Relaxed structures from a DFT study of SiH3SiH2 adsorbed on Ru(10-15) precovered with 1.8 acac per nm²

They can include metastable forms and reference structures, such as a clean host or a free molecule. Learned potentials proposed many of the starting structures, and made any amorphous part.

A slab (C15H26O6Ru100Si2), relaxed in rev-vdW-DF2 with the first 50 atoms held:
149
Lattice="14.2115 0 0 -6.4626 11.9131 0 0 0 25" pbc="T T F"
Ru 7.378 0.919 6
Ru 6.086 3.301 6
Ru 4.793 5.684 6
Ru 3.501 8.067 6
Ru 2.208 10.449 6
Ru 0.273 0.148 6.134
Ru -1.02 2.53 6.134
Ru -2.312 4.913 6.134
Ru -3.605 7.296 6.134
Ru -4.897 9.678 6.134
Ru 4.793 1.058 6.803
Ru 3.501 3.441 6.803
Ru 2.208 5.824 6.803
Ru 0.916 8.206 6.803
Ru -0.377 10.589 6.803
Ru 11.899 0.287 6.937
Ru 10.607 2.67 6.937
Ru 9.314 5.053 6.937
Ru 8.022 7.435 6.937
Ru 6.729 9.818 6.937
Ru 2.208 1.198 7.607
Ru 0.916 3.581 7.607
Ru -0.377 5.963 7.607
Ru -1.669 8.346 7.607
Ru -2.962 10.729 7.607
Ru 9.314 0.427 7.741
Ru 8.022 2.81 7.741
Ru 6.729 5.192 7.741
Ru 5.437 7.575 7.741
Ru 4.144 9.957 7.741
Ru -0.377 1.338 8.411
Ru -1.669 3.72 8.411
Ru -2.962 6.103 8.411
Ru -4.254 8.485 8.411
Ru -5.547 10.868 8.411
Ru 6.729 0.567 8.544
Ru 5.437 2.949 8.544
Ru 4.144 5.332 8.544
Ru 2.852 7.714 8.544
Ru 1.559 10.097 8.544
Ru 11.25 1.477 9.214
Ru 9.957 3.86 9.214
Ru 8.665 6.242 9.214
Ru 7.372 8.625 9.214
Ru 6.08 11.008 9.214
Ru 4.144 0.706 9.348
Ru 2.852 3.089 9.348
Ru 1.559 5.471 9.348
Ru 0.267 7.854 9.348
Ru -1.026 10.237 9.348
Ru 8.67 1.614 10.013
Ru 7.368 4 10.01
Ru 6.093 6.389 10.019
Ru 4.785 8.768 9.997
Ru 3.495 11.152 10.022
Ru 1.57 0.85 10.114
Ru 0.284 3.237 10.126
Ru -1.007 5.617 10.133
Ru -2.308 7.996 10.124
Ru -3.597 10.382 10.126
Ru 6.062 1.764 10.761
Ru 4.792 4.151 10.782
Ru 3.492 6.511 10.764
Ru 2.213 8.901 10.775
Ru 0.905 11.28 10.776
Ru 11.895 3.367 10.94
Ru 10.593 5.75 10.943
Ru 9.303 8.124 10.949
Ru 8.008 10.523 10.941
Ru 13.177 0.975 10.954
Ru 3.482 1.883 11.636
Ru 2.189 4.278 11.645
Ru -0.415 9.027 11.628
Ru -1.696 11.44 11.644
Ru 10.599 1.129 11.708
Ru 9.277 3.503 11.713
Ru 7.993 5.885 11.739
Ru 0.904 6.644 11.652
Ru 6.694 8.267 11.72
Ru 5.427 10.648 11.707
Ru 0.9 2.027 12.316
Ru -0.386 4.369 12.327
Ru -3.023 9.211 12.327
Ru -4.287 11.563 12.325
Ru -1.733 6.808 12.368
Ru 7.94 1.344 12.537
Ru 6.654 3.633 12.469
Ru 5.417 6.042 12.453
Ru 4.132 8.34 12.491
Ru 2.868 10.802 12.573
Ru 12.598 2.196 13.119
Ru 11.307 4.534 13.146
Ru 10.026 6.968 13.146
Ru 8.688 9.362 13.092
Ru 7.44 11.744 13.175
Ru 5.37 1.42 13.32
Ru 4.169 3.826 13.294
Ru 2.82 6.134 13.298
Ru 1.501 8.524 13.272
Ru 0.184 10.891 13.273
H 8.353 1.9 14.062
Si 8.512 0.059 14.419
O -2.399 6.972 14.427
Si 3.463 9.448 14.426
O 12.96 0.898 14.811
O 7.88 10.351 14.781
C -2.189 5.689 14.879
H -0.032 5.868 14.86
O 9.054 6.311 14.872
H 1.953 8.769 14.936
H 0.556 11.28 14.928
H 2.019 1.761 14.958
H 7.82 3.979 15.105
O 4.676 1.605 15.157
C 3.923 2.742 15.176
C 10.924 4.868 15.335
C 9.544 5.2 15.317
O 3.023 5.776 15.31
C 4.662 3.961 15.441
H 1.911 3.481 15.477
C 4.248 5.323 15.466
C -0.834 5.499 15.518
H 5.042 7.325 15.493
C 2.482 2.548 15.575
H 6.297 6.057 15.592
H 5.722 3.807 15.656
H -0.646 4.441 15.747
H 8.941 0.369 15.822
H 3.913 9.684 15.842
H 11.197 3.983 15.908
C 8.543 4.246 15.899
C 5.281 6.335 15.903
C 12.63 0.5 16.003
H 7.601 8.099 16.039
C 7.398 10.221 15.976
H 10.905 1.734 16.156
H 9.001 3.326 16.284
H -0.792 6.083 16.456
H 2.45 2.219 16.631
C 6.585 11.199 16.567
H 7.985 4.745 16.707
C 7.785 8.967 16.691
C 11.766 1.443 16.779
H 8.871 8.98 16.883
H 12.336 2.359 17.008
H 5.254 6.398 17.006
H 7.251 8.85 17.641
H 6.236 10.992 17.577
H 11.408 1.003 17.717

A slab (C15H26O6Ru100Si2), relaxed in rev-vdW-DF2 with the first 50 atoms held:
149
Lattice="14.2115 0 0 -6.4626 11.9131 0 0 0 25" pbc="T T F"
Ru 7.378 0.919 6
Ru 6.086 3.301 6
Ru 4.793 5.684 6
Ru 3.501 8.067 6
Ru 2.208 10.449 6
Ru 0.273 0.148 6.134
Ru -1.02 2.53 6.134
Ru -2.312 4.913 6.134
Ru -3.605 7.296 6.134
Ru -4.897 9.678 6.134
Ru 4.793 1.058 6.803
Ru 3.501 3.441 6.803
Ru 2.208 5.824 6.803
Ru 0.916 8.206 6.803
Ru -0.377 10.589 6.803
Ru 11.899 0.287 6.937
Ru 10.607 2.67 6.937
Ru 9.314 5.053 6.937
Ru 8.022 7.435 6.937
Ru 6.729 9.818 6.937
Ru 2.208 1.198 7.607
Ru 0.916 3.581 7.607
Ru -0.377 5.963 7.607
Ru -1.669 8.346 7.607
Ru -2.962 10.729 7.607
Ru 9.314 0.427 7.741
Ru 8.022 2.81 7.741
Ru 6.729 5.192 7.741
Ru 5.437 7.575 7.741
Ru 4.144 9.957 7.741
Ru -0.377 1.338 8.411
Ru -1.669 3.72 8.411
Ru -2.962 6.103 8.411
Ru -4.254 8.485 8.411
Ru -5.547 10.868 8.411
Ru 6.729 0.567 8.544
Ru 5.437 2.949 8.544
Ru 4.144 5.332 8.544
Ru 2.852 7.714 8.544
Ru 1.559 10.097 8.544
Ru 11.25 1.477 9.214
Ru 9.957 3.86 9.214
Ru 8.665 6.242 9.214
Ru 7.372 8.625 9.214
Ru 6.08 11.008 9.214
Ru 4.144 0.706 9.348
Ru 2.852 3.089 9.348
Ru 1.559 5.471 9.348
Ru 0.267 7.854 9.348
Ru -1.026 10.237 9.348
Ru 8.674 1.617 10.012
Ru 7.375 3.998 10.015
Ru 6.089 6.395 10.008
Ru 4.792 8.769 10.005
Ru 3.493 11.15 10.021
Ru 1.565 0.851 10.117
Ru 0.281 3.239 10.117
Ru -1.011 5.618 10.127
Ru -2.304 7.995 10.127
Ru -3.596 10.377 10.125
Ru 6.066 1.759 10.788
Ru 4.792 4.153 10.771
Ru 3.484 6.51 10.765
Ru 2.215 8.901 10.775
Ru 0.91 11.281 10.779
Ru 13.175 0.99 10.947
Ru 10.604 5.757 10.934
Ru 9.299 8.13 10.949
Ru 11.887 3.361 10.952
Ru 8.006 10.509 10.954
Ru 3.467 1.871 11.596
Ru -0.419 9.03 11.625
Ru -1.69 11.44 11.633
Ru 10.596 1.125 11.709
Ru 9.302 3.516 11.7
Ru 2.188 4.276 11.656
Ru 7.967 5.869 11.736
Ru 0.908 6.636 11.655
Ru 6.711 8.273 11.735
Ru 5.421 10.655 11.71
Ru 0.893 2.039 12.311
Ru -0.401 4.405 12.329
Ru -1.675 6.751 12.329
Ru -4.318 11.591 12.315
Ru 5.401 6.024 12.45
Ru -3.018 9.189 12.367
Ru 7.981 1.357 12.541
Ru 6.64 3.641 12.471
Ru 4.131 8.33 12.495
Ru 2.873 10.798 12.587
Ru 11.29 4.584 13.112
Ru 7.417 11.763 13.103
Ru 12.616 2.211 13.171
Ru 10.022 6.931 13.152
Ru 8.741 9.363 13.152
Ru 5.382 1.433 13.307
Ru 4.144 3.8 13.257
Ru 2.868 6.144 13.326
Ru 1.494 8.522 13.274
Ru 0.184 10.898 13.268
H 8.314 1.963 14.063
Si 8.494 0.067 14.427
O -3.668 9.356 14.427
Si 3.452 9.415 14.437
O 13.04 0.841 14.805
O 11.555 3.246 14.772
C -3.486 8.054 14.842
H -1.327 8.196 14.893
H 1.931 8.744 14.942
O 7.803 8.836 14.946
H 0.548 11.244 14.922
H 2.217 0.971 15.219
O 3.179 5.704 15.233
H -2.788 11.838 15.242
O 5.409 1.862 15.346
C 4.104 2.051 15.331
H 2.362 3.309 15.321
C 3.457 3.335 15.298
C 4.049 4.652 15.28
C 9.578 7.279 15.327
H 5.845 5.817 15.39
C -2.155 7.836 15.526
C 3.23 0.853 15.631
H 9.196 3.831 15.64
C 8.309 7.874 15.609
H -1.991 6.773 15.75
H 8.891 0.363 15.838
C 11.017 2.743 15.841
C 12.422 0.658 15.934
H 6.052 4.1 15.873
C 5.38 4.967 15.91
H 3.894 9.638 15.857
H 9.843 6.436 15.968
H 6.281 10.461 16.018
C 11.455 1.546 16.427
C 9.895 3.534 16.44
H -2.134 8.411 16.47
H 3.148 0.755 16.73
H 6.48 7.668 16.724
C 6.35 11.337 16.682
C 7.547 7.433 16.827
H 10.295 4.459 16.89
H 5.212 5.253 16.965
H 7.682 6.362 17.021
H 7.409 11.416 16.98
H 9.359 2.969 17.212
H 10.969 1.259 17.358
H 5.733 11.182 17.575
H 7.943 7.982 17.699

A slab (C15H26O6Ru100Si2), relaxed in rev-vdW-DF2 with the first 50 atoms held:
149
Lattice="14.2115 0 0 -6.4626 11.9131 0 0 0 25" pbc="T T F"
Ru 7.378 0.919 6
Ru 6.086 3.301 6
Ru 4.793 5.684 6
Ru 3.501 8.067 6
Ru 2.208 10.449 6
Ru 0.273 0.148 6.134
Ru -1.02 2.53 6.134
Ru -2.312 4.913 6.134
Ru -3.605 7.296 6.134
Ru -4.897 9.678 6.134
Ru 4.793 1.058 6.803
Ru 3.501 3.441 6.803
Ru 2.208 5.824 6.803
Ru 0.916 8.206 6.803
Ru -0.377 10.589 6.803
Ru 11.899 0.287 6.937
Ru 10.607 2.67 6.937
Ru 9.314 5.053 6.937
Ru 8.022 7.435 6.937
Ru 6.729 9.818 6.937
Ru 2.208 1.198 7.607
Ru 0.916 3.581 7.607
Ru -0.377 5.963 7.607
Ru -1.669 8.346 7.607
Ru -2.962 10.729 7.607
Ru 9.314 0.427 7.741
Ru 8.022 2.81 7.741
Ru 6.729 5.192 7.741
Ru 5.437 7.575 7.741
Ru 4.144 9.957 7.741
Ru -0.377 1.338 8.411
Ru -1.669 3.72 8.411
Ru -2.962 6.103 8.411
Ru -4.254 8.485 8.411
Ru -5.547 10.868 8.411
Ru 6.729 0.567 8.544
Ru 5.437 2.949 8.544
Ru 4.144 5.332 8.544
Ru 2.852 7.714 8.544
Ru 1.559 10.097 8.544
Ru 11.25 1.477 9.214
Ru 9.957 3.86 9.214
Ru 8.665 6.242 9.214
Ru 7.372 8.625 9.214
Ru 6.08 11.008 9.214
Ru 4.144 0.706 9.348
Ru 2.852 3.089 9.348
Ru 1.559 5.471 9.348
Ru 0.267 7.854 9.348
Ru -1.026 10.237 9.348
Ru 8.671 1.613 10.017
Ru 7.381 4.004 10.014
Ru 6.083 6.383 10.019
Ru 4.792 8.767 10
Ru 3.494 11.147 10.023
Ru 1.573 0.849 10.115
Ru 0.272 3.233 10.12
Ru -1.015 5.62 10.137
Ru -2.312 7.991 10.131
Ru -3.598 10.38 10.122
Ru 6.068 1.762 10.773
Ru 4.788 4.133 10.787
Ru 3.48 6.508 10.774
Ru 2.215 8.896 10.78
Ru 0.911 11.281 10.777
Ru 13.185 0.97 10.948
Ru 11.889 3.357 10.932
Ru 10.588 5.749 10.927
Ru 9.294 8.135 10.936
Ru 8.005 10.511 10.955
Ru 3.478 1.883 11.648
Ru 2.162 4.285 11.616
Ru -0.42 9.023 11.621
Ru -1.696 11.433 11.64
Ru 10.6 1.117 11.714
Ru 9.304 3.508 11.717
Ru 7.994 5.873 11.735
Ru 0.919 6.641 11.654
Ru 6.7 8.257 11.726
Ru 5.426 10.646 11.71
Ru 0.906 2.023 12.306
Ru -0.412 4.369 12.324
Ru -3.021 9.21 12.325
Ru -4.28 11.56 12.326
Ru -1.72 6.767 12.385
Ru 7.955 1.345 12.541
Ru 6.676 3.657 12.459
Ru 5.357 5.987 12.475
Ru 4.144 8.33 12.499
Ru 2.873 10.791 12.587
Ru 12.614 2.189 13.101
Ru 11.237 4.531 13.107
Ru 9.964 6.977 13.146
Ru 8.709 9.357 13.114
Ru 7.448 11.756 13.17
Ru 5.385 1.437 13.307
Ru 4.149 3.789 13.274
Ru 2.898 6.172 13.338
Ru 1.485 8.524 13.277
Ru 0.188 10.896 13.273
H 8.309 1.899 14.089
Si 8.514 0.062 14.428
Si 3.444 9.402 14.441
O -1.283 7.086 14.454
O 13.006 0.965 14.798
O 7.732 10.318 14.78
H 1.91 8.773 14.941
H 0.543 11.289 14.924
H 0.17 4.594 15.042
H 8.645 4.293 15.125
O 11.237 4.703 15.08
C 10.295 5.665 15.077
O 5.196 1.927 15.212
H 2.717 2.2 15.218
C 3.178 3.193 15.224
C -3.558 7.075 15.232
C -2.211 7.584 15.175
C 4.642 3.181 15.271
O 2.58 5.542 15.253
H -1.451 9.573 15.342
C 2.276 4.275 15.361
H 8.172 5.981 15.447
H 0.581 2.936 15.613
C 8.953 5.227 15.616
H 6.613 8.069 15.582
C 0.838 4 15.693
H 8.934 0.348 15.836
H 6.452 4.219 15.774
C 6.986 10.141 15.828
C 12.489 0.553 15.918
H 10.868 1.939 15.949
H 9.968 7.66 15.852
H 3.859 9.617 15.867
C -1.832 8.775 16.007
C 5.412 4.163 16.119
H 4.961 5.163 16.077
C 6.963 8.751 16.379
C 6.23 11.171 16.414
C 11.644 1.558 16.633
H -2.663 9.16 16.61
H 0.654 4.343 16.726
H 9.043 5.037 16.703
H 7.982 8.434 16.653
H -0.994 8.492 16.663
H 12.259 2.433 16.903
H 5.412 3.812 17.167
H 6.308 8.658 17.253
H 5.704 10.919 17.334
H 11.177 1.144 17.534
